Simulation summary

Formula & Space group & Functional & Theoretical minimum vertical gap between the valence and conduction bands [eV] & Theoretical E$_g$ (with SOC) [eV] \\
\hline
Au(AsF$_6$)F & #14 & HSE06 & 2.88 & 2.67 \\
CsTl2AcBr6 & R3 & r²SCAN+rVV10 & 4.38 & 3.66 \\
C$_{16}$H$_{18}$O$_2$ & #43 & HSE06 & 4.33 & 4.30 \\
Rb3Nb2AsSe11 & Cc & HSE06 & 2.02 & 1.93 \\